Crystal & Space group & measured & Functional & Result \\
\hline
inverse spinel nickel gallium oxide & Imma & - & r2SCAN+U & maximum on-site magnetic moment 1.69 Bohr magnetons; saturation magnetization 0.00 T; energy gain of the FM state over the most stable alternative spin configuration -6 meV per magnetic atom \\
SrGa2As2 & R-3m & SrGa2As2 (monoclinic, P2/m): density 5.175 g/cm³ (200 K, X-ray density) & DFT-PBE & crystal density 4.96 g/cc; decomposition energy ΔE$_d$ (compound minus competing phases) 8 meV per atom; cohesion energy 3.20 eV atom⁻¹; DOS at E$_F$ 0.006 per eV per atom \\
Co$_{4}$TiMgB$_{4}$ & P4/mmm & - & DFT (r2SCAN) & G 132 GPa; Young's modulus E 329 GPa \\
12R-BaCrO$_3$ & R$\bar{3}$m & - & DFT (r2SCAN) & magnetic moment 0.10 μB/atom \\
CoNi & P63/mmc & - & DFT-PBE & mean atomic volume 10.9 Å^3/atom \\
RbNb$_3$O$_2$N$_4$ & Immm & - & r2SCAN+rVV10 & magnetic moment 0.00 μB/atom \\
AgFe3Se5 & C2221 & - & DFT (r2SCAN) & mean atomic volume 24.3 Å^3/atom \\
K$_4$GaCr$_2$F$_{12}$ & I4$_1$md & - & DFT (r2SCAN) & magnetic moment 0.00 μB/atom \\